HSE06 predicts that Al on Hf's site next to F on O's site in monoclinic HfO2 (space group P21/c) (charge +1, spin 1/2, on the O site with 3 Hf at a mean 2.08 Å, about C1 symmetry, nucleus: Hf with 7 O at 2.04 to 2.21 Å, 2.21 Å from the atom with the most spin) (remark: a lower, rearranged state exists; the isotropic part lacks core polarization) has a ¹⁷⁷Hf principal hyperfine coupling constant (smallest in magnitude) of -13.4 MHz, a ¹⁷⁷Hf HFC principal value A$_{ii}$ (second largest in magnitude) of -14.5 MHz and a largest-magnitude principal value of the ¹⁷⁷Hf hyperfine tensor of -15.3 MHz.